{"formula": "Ti2Pt", "case": "(100)-cut slab, about 8 Å thick, with rhodium in place of the outermost platinum", "xc": "r2SCAN", "D(E) averaged from about 0.2 eV below to about 0.2 eV above E_F [states/eV per atom]": 1.030}
{"formula": "Nb5Si3", "sg": "Fmmm, orthorhombic", "case": "Si-site Au (site 2 of 3), site fraction 1/12", "xc": "MACE-MPA-0 (machine-learned potential)", "substitution energy E_sub [eV]": 2.70}